First-principles data

At the r²SCAN+rVV10//rev-vdW-DF2 level, the elementary step H2* → 2H* on Mo(321) in the presence of 2.4 acac* per nm² (1.67 nm² cell, acac: acetylacetonate) (remark: the same calculation in rev-vdW-DF2 missed its lab check on clean surfaces' barriers) shows a transition-state energy relative to the separately adsorbed products of 1.37 eV and a transition-state energy relative to the gas-phase reactant of -0.43 eV.